Within r2SCAN+rVV10, C₆H₁₄Cl₂MnN₂O₄ (#4) is found to have an electrons per atom (filled shells, C 2p) of 2.4, a band centre from the valence band top (filled shells, C 2p) of -6.11 eV, an electrons per atom (filled shells, O 2p) of 4.7, a band centre from the valence band top (filled shells, O 2p) of -5.13 eV, an electrons per atom (filled shells, Cl 3p) of 5.7 and a band centre from the valence band top (filled shells, Cl 3p) of -2.58 eV.
Sc₂Pt (#62) was studied in r²SCAN, where its states at the Fermi level equals 0.96 per eV per atom.
Gd₂YIrAu₂In₃ (#38) was studied in r²SCAN, where its states at the Fermi level per eV per atom of its element (Gd 5d) equals 0.68, its states at the Fermi level per eV per atom of its element (Gd 4f) equals 0.038, its states at the Fermi level per eV per atom of its element (Y 4d) equals 0.74, its states at the Fermi level per eV per atom of its element (Ir 5d) equals 0.45, its states at the Fermi level per eV per atom of its element (Au 5d) equals 0.059 and its states at the Fermi level per eV per atom of its element (In 5s) equals 0.025.
KP₂TeO₈ (#147) was studied in r²SCAN, where its electron density of states mass equals 1.3 m_e, its effective density of conduction states at 300 K equals 3.7e+19 per cm³, its distance to the next conduction band of its spin equals 4.46 eV, its distance to the conduction bottom of the other spin equals 4.08 eV, its hole mass equals 11 m_e and its hole density of states mass equals 13 m_e.